CuIn<sub>3</sub>P<sub>2</sub>S<sub>2</sub> (space group P-4m2) | DFT-HSE06 | theoretical minimum direct band gap 1.06 eV | theoretical E<sub>g</sub> (with SOC) 1.06 eV
MgHgO2 (space group R-3m) | r2SCANh | theoretical minimum direct band gap 3.60 eV | theoretical E<sub>g</sub> (with SOC) 3.01 eV | density 8.05 g/cm³ | formation energy with respect to competing phases 8 meV per atom
Cu<sub>2</sub>CdGeSe<sub>2</sub>S<sub>2</sub> (space group Pmn2<sub>1</sub>) | DFT-HSE06 | theoretical minimum direct band gap 1.42 eV
Hg<sub>3</sub>GeO<sub>4</sub> (space group P1) | DFT-HSE06 | theoretical minimum direct band gap 3.30 eV